DFT results

When rubidium lead trichloride (RbPbCl3) (R-3c) is calculated with r²SCAN+SOC, the atomic volume is 34.2 Å³ per atom.

We ran optB88-vdW on WNb6 (I4/mmm) and found that its average DOS within approximately ±0.2 eV of the Fermi level is 1.286 states/eV per atom.

When TiCoCuZn (F-43m) is calculated with PET-OMat-S (machine-learned potential), the VRH shear modulus G is 36.46 GPa, the polycrystalline Young's modulus (Hill) is 100.9 GPa, the elastic stiffness constant C11 is 158.0 GPa, the elastic stiffness constant C12 is 137.0 GPa, the elastic stiffness constant C44 is 78.09 GPa and the ν_H is 0.383.

When Sc2Cu6Ge (C2/m) (external pressure of 6 GPa) is calculated with TASK, the average DOS within approximately ±0.2 eV of the Fermi level is 0.426 states/eV per atom.

When RhCoHgAl (F-43m) (constrained to the RhCoZnAl lattice) is calculated with DFT-PBEsol, the elastic stiffness constant C44 is 113.7 GPa, the largest local spin magnetic moment μ_spin is 0.000 μ_B, the ν_H is 0.406, the v_L (polycrystal) is 5.865 km/s, the S-wave velocity of the polycrystalline material is 2.336 km/s and the Θ_D (elastic) is 341.4 K.

When CdMg4S3Te2 (Imm2) is calculated with mBEEF, the E_f is -1.21 eV per atom.

We ran DFT-HSE06 on Ag2MgGeSe3Te (Cm) and found that its computed direct gap E_g,dir is 0.947 eV.

When NaAgZnSnS4 (I-4) (+1% isotropic strain within the (100) plane) is calculated with DFT-HSE06, the atomic volume is 24.1 Å³ per atom.

When PbH3Br (Cmc21) is calculated with PBEsol+D3(BJ), the atomic volume is 16.9 Å³ per atom.

When ZnNiO2 (Pmmm) is calculated with DFT-r2SCAN, the total magnetic moment per atom is 0.00 μB per atom.

We ran DFT-HSE06 on Ag2In2STe3 (C2) (external pressure of 6 GPa) and found that its a is 13.13 angstrom, its b-axis lattice constant is 6.276 angstrom, its unit-cell edge length c is 6.007 angstrom, its crystallographic density D_x is 6.455 g/cm^3, its avg. NN distance r_NN is 2.546 angstrom and its minimum distance from Ag to its nearest neighbors is 2.445 angstrom.

We ran DFT-r2SCAN on lutetium (Lu) (P63/mmc) (uniaxial [11-20] strain of +1.5%) and found that its lowest ω_opt(Γ) (< 0 if imaginary) is 68.98 cm^-1.

We ran DFT-r2SCAN on Ti2Ir2Co2ZnGa (P-4m2) and found that its bulk modulus K is 201 GPa.

When PbSrTi2O6 (P4/mmm) (external pressure of 2 GPa) is calculated with optB88-vdW, the computed direct gap E_g,dir is 2.061 eV.

We ran MACE-MPA-0 (machine-learned potential) on SrMg5P4 (P-3m1) and found that its elastic stiffness constant C44 is 28.37 GPa, its ν_H is 0.321, its v_L (polycrystal) is 6.001 km/s, its S-wave velocity of the polycrystalline material is 3.079 km/s and its Θ_D (elastic) is 370.2 K.

When PtIrGeSi (Pm) (-0.75% biaxial strain in the (010) plane) is calculated with DFT-PBEsol, the average DOS within approximately ±0.2 eV of the Fermi level is 0.149 states/eV per atom, the E_strain is 1.769 meV per atom and the average in-plane stress (σ_xx + σ_yy)/2 (tensile > 0) is -2.481 GPa.

We ran DFT-PBEsol on Al8P4As3Sb (P3m1) and found that its atomic volume is 22.4 Å³ per atom.

We ran PBEsol+D3(BJ) on ZnIn2S2TeSe (P1) and found that its directional harmonic mean hole mass ⟨1/m_h*⟩⁻¹ is 0.270 m0.

When manganese ditelluride (MnTe2) (R-3m) (-0.8% isotropic strain within the (0001) plane) is calculated with r²SCAN+rVV10, the computed energy band gap is 0.00 eV.

When CoNi2Pd2 (I4/mmm) is calculated with MACE-MPA-0 (machine-learned potential), the VRH shear modulus G is 76.67 GPa, the polycrystalline Young's modulus (Hill) is 202.6 GPa, the elastic stiffness constant C11 is 298.1 GPa, the elastic stiffness constant C12 is 98.48 GPa, the elastic stiffness constant C13 is 164.0 GPa and the elastic stiffness constant C33 is 250.0 GPa.

When Zn3Cd5S8 (Pm) is calculated with DFT-HSE06, the computed direct gap E_g,dir is 2.431 eV.

When AuRh7 (Fm-3m) (+2.4% uniaxial strain along [110]) is calculated with DFT-PBEsol, the average DOS within approximately ±0.2 eV of the Fermi level is 1.653 states/eV per atom, the E_strain is 8.123 meV per atom and the uniaxial stress σ (positive in tension) is 7.439 GPa.

When GaAlPAs (P3m1) is calculated with DFT-PBEsol, the a is 3.923 angstrom, the unit-cell edge length c is 6.455 angstrom, the crystallographic density D_x is 3.910 g/cm^3, the avg. NN distance r_NN is 2.387 angstrom, the minimum distance from Al to its nearest neighbors is 2.385 angstrom and the distance from Al to its farthest first-shell neighbor is 2.468 angstrom.

We ran DFT-r2SCAN on Cs3MnO4 (I-42m) and found that its total magnetic moment per atom is 0.25 μB per atom.